Simulation summary

Zr2Cu2GeSiP2 (P-4m2) | r²SCAN | plasma frequency 3.14 eV | rms Fermi velocity 6.87 ×10⁵ m/s | resistivity times mean free path 35.6 ×10⁻¹⁶ Ω m² | lowest plasma frequency 2.05 eV | highest plasma frequency 3.56 eV | resistivity times mean free path along best axis 29.0 ×10⁻¹⁶ Ω m²
YNbRu2 (P4/mmm) | r²SCAN | plasma frequency 3.47 eV | rms Fermi velocity 4.25 ×10⁵ m/s | resistivity times mean free path 20.3 ×10⁻¹⁶ Ω m² | lowest plasma frequency 3.18 eV | highest plasma frequency 3.61 eV | resistivity times mean free path along best axis 19.0 ×10⁻¹⁶ Ω m²
Cu5In (C2/m) | r²SCAN | mean Bader basin volume (Cu) 12.5 Å³ | mean Bader basin volume (In) 15.9 Å³
Rb2NaTl3Cl6 (C2/m) | HSE06 | theoretical band gap 4.48 eV
La8Co3Ag2 (P2/m) | r²SCAN | nearest neighbours (La–Co) 2.28 Å | nearest neighbours (La–Ag) 3.16 Å
MgNi3Rh3P4 (P-6m2) | r²SCAN | formation energy -0.69 eV/atom
K3Sr3GaSb4 (P63mc) | r²SCAN+rVV10 | energy above hull 3 meV/atom | cohesive energy 2.97 eV/atom | density 3.92 g/cm³ | formation energy with spin-orbit coupling -0.895 eV/atom
La2Au3GaGe4 (P-4m2) | r²SCAN | interband ε2 (0.5 eV) 113 | interband ε2 (0.75 eV) 63 | interband ε2 (1 eV) 34 | interband ε2 (1.25 eV) 26 | interband ε2 (1.5 eV) 25 | interband ε2 (2 eV) 23
BaAg2S2 (I41/amd) | r²SCAN+rVV10 | mean Bader basin volume (Ag) 24.6 Å³ | mean Bader basin volume (Ba) 26.0 Å³ | mean Bader basin volume (S) 27.7 Å³
Na3Tl3MnCl8 (R-3m) | r²SCAN+U+rVV10 | formation energy -1.60 eV/atom
MnPaP2N6 (C2/c) | r²SCAN | electron mass (at 25° from the normal to the ab plane) 2.0 m_e | electron mass (along b) 6.4 m_e | electron mass (at 2° from [10−1]) 9.3 m_e
VFe4Ni3 (Immm) | r²SCAN | absorption of a small sphere in water (400 to 700 nm) 10 μm²/μm³ | absorption of a small sphere in water (700 to 1350 nm) 3.4 μm²/μm³
MoRh6Ir2 (C2/m) | r²SCAN | states at the Fermi level 0.91 per eV per atom
Mo2O5 (Pmmn) | r²SCAN+U+rVV10 | bulk over shear modulus 2.59 | longitudinal sound speed 6.29 km/s | transverse sound speed 3.18 km/s | mean sound speed 3.56 km/s | Debye temperature 445 K | minimum lattice thermal conductivity 1.2 W/(m K)
Hf2VS4 (C2/m) | r²SCAN | states at Fermi level with spin-orbit coupling 0.33 per eV per atom | cohesive energy with spin-orbit coupling 5.67 eV/atom
Ag2MnSbSe4 (Pmn21) | r²SCAN+rVV10 | magnetic moment 0.51 μB/atom
Mn3As2 (Cmc21) | r²SCAN (remark: metallic, and in good metals electrons carry most of the heat) | bulk over shear modulus 1.84 | longitudinal sound speed 4.13 km/s | transverse sound speed 2.32 km/s | mean sound speed 2.58 km/s | Debye temperature 297 K | minimum lattice thermal conductivity 0.73 W/(m K)
TiSeS (P2/m) | r²SCAN+rVV10 | mean Bader charge (Ti) 1.78 e | mean Bader charge (Se) -0.81 e | mean Bader charge (S) -0.97 e
KLiBaZnF6 (F-43m) | r²SCAN | mean Bader basin volume (K) 17.2 Å³ | mean Bader basin volume (Li) 2.8 Å³ | mean Bader basin volume (Ba) 22.4 Å³ | mean Bader basin volume (Zn) 8.1 Å³ | mean Bader basin volume (F) 13.3 Å³
MgPt5Ga (P4/mmm) | r²SCAN | mean Bader charge (Mg) 1.67 e | mean Bader charge (Pt) -0.51 e | mean Bader charge (Ga) 0.86 e
C12H14I6N2 (P-1) | r²SCAN+rVV10 | formation energy -0.08 eV/atom
Sc3Ni2IrAl3 (P-62m) | r²SCAN | mean Bader charge (Sc) 1.55 e | mean Bader charge (Ni) -2.26 e | mean Bader charge (Ir) -4.10 e | mean Bader charge (Al) 1.32 e
Rb6Ta4S25 (C2/c) | r²SCAN+rVV10 | electron density of states mass 3.0 m_e | effective density of conduction states at 300 K 1.3e+20 per cm³ | distance to the next conduction band 0.25 eV | hole density of states mass 13 m_e | effective density of valence states at 300 K 1.1e+21 per cm³ | distance to the next valence band 0.00 eV
PdCuGa5 (C2/c) | r²SCAN | states at the Fermi level per eV per atom of its element (Pd 4d) 0.14 | states at the Fermi level per eV per atom of its element (Cu 3d) 0.050 | states at the Fermi level per eV per atom of its element (Ga 4s) 0.057 | states at the Fermi level per eV per atom of its element (Ga 4p) 0.18
C15H11FO (P-1) | r²SCAN+rVV10 | electrons per atom (filled shells, C 2p) 2.8 | band centre from the valence band top (filled shells, C 2p) -4.65 eV | electrons per atom (filled shells, H 1s) 0.7 | band centre from the valence band top (filled shells, H 1s) -5.65 eV | electrons per atom (filled shells, O 2p) 4.6 | band centre from the valence band top (filled shells, O 2p) -2.81 eV
(H3O)HSO4 (sulfuric acid monohydrate) (P21/c) | r²SCAN+rVV10 | electrons per atom (filled shells, H 1s) 0.4 | band centre from the valence band top (filled shells, H 1s) -8.00 eV | electrons per atom (filled shells, S 3p) 1.3 | band centre from the valence band top (filled shells, S 3p) -6.03 eV | electrons per atom (filled shells, O 2p) 4.9 | band centre from the valence band top (filled shells, O 2p) -3.30 eV
Pd4Cu3Bi (P4/mmm) | r²SCAN | interband ε2 (0.5 eV) 83 | interband ε2 (0.75 eV) 56 | interband ε2 (1 eV) 37 | interband ε2 (1.25 eV) 30 | interband ε2 (1.5 eV) 27 | interband ε2 (2 eV) 18
NaSbP2S6 (P21/c) | r²SCAN | field gradient Vzz (Na) 0.119 ×10²¹ V/m² | field gradient's asymmetry (Na) 0.57 | quadrupole coupling size (Na) 0.300 MHz | highest NQR line (Na) 0.158 MHz | field gradient Vzz (Sb) -11.3 ×10²¹ V/m² | field gradient's asymmetry (Sb) 0.08
Y2CrAgC (P4/mmm) | r²SCAN | mean interband ε2 from 800 to 2500 nm 18
Zn2GaO2N (Cmc21) | GW (G₀W₀@r²SCAN) | theoretical band gap 2.99 eV
Sr2LaIrO6 (R-3) | r²SCAN | site moments (Ir) 0.89 μB | site moments (O) 0.11 μB
Bi2CuSnSe5 (Cmc21) | r²SCAN+rVV10 | elastic constant (C44) 15.2 GPa | elastic constant (C55) 19.3 GPa | elastic constant (C66) 19.5 GPa